At the DFT (PBEsol) level, tetragonal ZnNi9Ta2 in I4/mmm, #139 shows a theoretical band gap of 0.00 eV.